Calculated properties

With r2SCAN, we obtain for Cd2ZnPbSe2Te2 (Cm, No. 8) a bulk modulus of 36 GPa. Calculations on Ga3Ag (P4/mmm, No. 123) with r2SCAN yield a volume of 18 Å³ per atom. With HSE06, we obtain for NbHf3N4 (Pmm2, No. 25) a calculated band gap of 0.0 eV. With r2SCANh+SOC, we obtain for BeCaBaSb2 (Cmc21, No. 36) (at p = 2 GPa) a calculated smallest direct gap of 0.845 eV. With HSE06+D3, we obtain for phosphonium bromide (P4/nmm, No. 129) (strained +4.5% in shear between [100] and [001]) a calculated band gap of 5.3 eV. With MEAM (force field), we obtain for PtMo (Pmma, No. 51) (uniaxially strained by -0.5% along [001]) an energy relative to the unstrained cell of 0.324 meV/atom and a uniaxial stress, positive in tension of -1.427 GPa. Calculations on B3N2As (P3m1, No. 156) (at p = 6 GPa) with GFN1-xTB (tight binding) yield a volume of 8 Å³ per atom. With PBEsol, we obtain for SnGe5S2Te4 (Cm, No. 8) (+2% uniaxial deformation along [100], cell otherwise fixed) an energy relative to the unstrained cell of 2.690 meV/atom and a uniaxial stress, positive in tension of 1.621 GPa.